Within DFT (PBE), tetragonal Pb₂SnTiO₆ in #123 is found to have a conduction-band effective mass of 0.30 m0.
tetragonal Pb₃Zr₂O₇ in #139 was studied in DFT (PBEsol), where its conduction-band effective mass equals 0.40 m0.
cubic K₂NiF₆ in #225 was studied in DFT (PBEsol), where its conduction-band effective mass equals 2.72 m0.
orthorhombic KGe₃P₃ in #26 was studied in DFT (PBEsol), where its conduction-band effective mass equals 0.43 m0.
Cs2MnS2 in Ibam was studied in DFT-LDA, where its conduction-band effective mass equals 5.66 m0.
Within DFT (r2SCAN), Cs3LuBr6 in Fm-3m is found to have a conduction-band effective mass of 0.39 m0.
Within optB88-vdW, orthorhombic AsTaF₈ in #65 (remark: doubtful: the result may have an error that comes from the set-up or the analysis) is found to have a conduction-band effective mass of 3.15 m0.
Within DFT-LDA, fluorite ZrO₂ is found to have a conduction-band effective mass of 0.71 m0.
Within DFT-LDA, rhombohedral ordered Zn₀.₅Cd₀.₅Ga₀.₅Al₁.₅O₄ in #160 (biaxially strained by -0.75% in the (0001) plane) is found to have a conduction-band effective mass of 0.31 m0.
tetragonal Si₂CGe in #122 was studied in DFT (PBEsol), where its conduction-band effective mass equals 0.23 m0.
GaAs (biaxially strained by -0.8% in the (001) plane) was studied in GLLB-SC, where its conduction-band effective mass equals 0.03 m0. When unstrained GaAs (cubic (Td), F-43m) is measured, the electron mass is 0.066 m_e (single crystal).
monoclinic CuAlI₃Br in #8 (under an applied pressure of 1 GPa) was studied in PBE+D3(BJ), where its conduction-band effective mass equals 0.57 m0.
orthorhombic ordered SrHf₀.₅Ti₀.₅O₃ in #38 (biaxially strained by -1% in the (001) plane) was studied in revPBE (remark: doubtful), where its conduction-band effective mass equals 2.70 m0.
tetragonal ordered Ba₀.₅Ca₀.₅ZrO₃ in #121 was studied in DFT (PBEsol), where its conduction-band effective mass equals 0.97 m0.
trigonal ordered In₀.₂₅Sc₀.₂₅Al₀.₅N in #156 (+2% biaxial strain parallel to (101̄0), zero out-of-plane strain) was studied in DFT (r2SCAN), where its conduction-band effective mass equals 0.28 m0.
Within DFT (r2SCAN), GaAlN2 in P3m1 (+0.75% biaxial strain in the (11-20) plane) is found to have a conduction-band effective mass of 0.24 m0.
tetragonal Na₂Si₂O₅ in #123 was studied in DFT (PBE), where its conduction-band effective mass equals 0.40 m0.
trigonal YScInN₃ in #156 was studied in DFT (PBEsol), where its conduction-band effective mass equals 0.46 m0.
hexagonal LaYH₆O₆ in #174 (biaxially strained by +1.2% in the (0001) plane) was studied in DFT (PBE), where its conduction-band effective mass equals 0.52 m0.
Within AM05, tetragonal AgLi₃H₈N₄ in #82 (biaxially strained by +3% in the (001) plane) is found to have a conduction-band effective mass of 0.50 m0.
monoclinic Ga₂AlSbAs₂ in #8 (biaxially strained by -1% in the (001) plane) was studied in DFT (r2SCAN) (remark: doubtful), where its conduction-band effective mass equals 0.08 m0.
Within DFT-LDA, trigonal ordered In₀.₅Al₀.₂₅Ga₀.₂₅S₀.₂₅Se₀.₇₅ in #156 (-1.6% [11̄00] uniaxial strain) is found to have a conduction-band effective mass of 0.12 m0.
Within LAK, monoclinic ordered Sn₀.₅Si₀.₅O₂ in #9 (+2.4% [010] uniaxial strain) is found to have a conduction-band effective mass of 0.50 m0.
tetragonal Sn₂BiTaO₆ in #87 was studied in DFT (PBE), where its conduction-band effective mass equals 0.36 m0.